[ωB97X-D3(BJ)] gas-phase proton-transfer reaction Ti(CH3)Cl3 + CH3OH → Ti(CH3O)Cl3 + CH4: interatomic distance R(Ti-O) of the newly created bond in the first product = 1.71 Å, Mayer bond order of the first product's new titanium–oxygen bond = 1.16, Hirshfeld charge q(Ti) in the first product = 0.48 e, H–C internuclear separation for the new bond in the second-listed product = 1.10 Å, MBO of the newly formed H–C bond in product 2 = 1.00
[B3LYP-D4/C-PCM] transition state 1 in the aqueous-phase Ti–O scission of the TiO2 model cluster Ti(OH)3-OTi(OH)3 by HF, 6 further explicit waters, etchant at 1 mol/L, a path on which the metal first binds the new group; at this point: Ti-F forms: Ti-O bond distance (bond to the leaving group) = 1.904 Å, imaginary frequency magnitude = 76 cm^-1, titanium–fluorine separation along the forming bond = 2.796 Å, ∠(forming bond, bond to LG) = 77 deg
[B3LYP-D4/C-PCM] third intermediate in the aqueous cleavage of the Ti-O bond of TiF3-OSi(OH)3 (a cluster model of a silicate of Ti) by H2O2 (keeping its O-O bond), 3 further explicit waters, etchant at 1 mol/L, a path on which the metal first binds the new group; at this point: with the bond whole and a new group other than water on the metal: Ti-O bond distance (bond to the leaving group) = 2.222 Å
[B3LYP-D4/C-PCM] second transition state for Ti–O bond cleavage in Ti(OH)3-OTi(OH)3 (TiO2 cluster model) by NH3 in aqueous solution, 3 further explicit waters, etchant at 1 mol/L, a path on which the metal first binds the new group; at this point: Ti-O breaks: Ti-O bond distance (bond to the leaving group) = 2.894 Å, imaginary frequency magnitude = 58 cm^-1
[ωB97X-D3(BJ)] gas-phase proton-transfer reaction Ti(CH3O)2Br2 + CH3OH → Ti(CH3O)3Br + HBr: interatomic distance R(Ti-O) of the newly created bond in the first product = 1.77 Å, Mayer bond order of the first product's new titanium–oxygen bond = 1.05, Hirshfeld charge q(Ti) in the first product = 0.58 e, H–Br internuclear separation for the new bond in the second-listed product = 1.42 Å, MBO of the newly formed H–Br bond in product 2 = 0.99
[B3LYP-D4/C-PCM] third transition state for Ti–O bond cleavage in Ti(OH)F2-OTi(OH)3 (TiO2 cluster model) by H3PO4 in water, 3 further explicit waters, etchant at 1 mol/L, a path on which the metal first binds the new group; at this point: 2 H transfers: Ti-O bond distance (bond to the leaving group) = 1.824 Å, imaginary frequency magnitude = 737 cm^-1